Task: estimate the r²SCAN+D3(BJ) result for triclinic Cd$_3$Hg$_5$O$_8$ in No. 1 (under 2 GPa pressure).
Answer: lattice constant a 6.054 Å, lattice constant b 6.089 Å, lattice constant c 6.723 Å, density 10.66 g/cm³, mean distance to the nearest neighbour 2.123 Å and shortest distance from Cd to its first shell of neighbours 2.272 Å

Task: estimate the r²SCAN+D3(BJ) result for tetragonal Sb$_3$S$_3$O$_2$ in No. 139.
Answer: lattice constant a 3.819 Å, lattice constant c 41.09 Å, density 5.468 g/cm³, mean distance to the nearest neighbour 2.330 Å, shortest distance from Sb to its first shell of neighbours 2.267 Å and longest distance from Sb to its first shell of neighbours 2.712 Å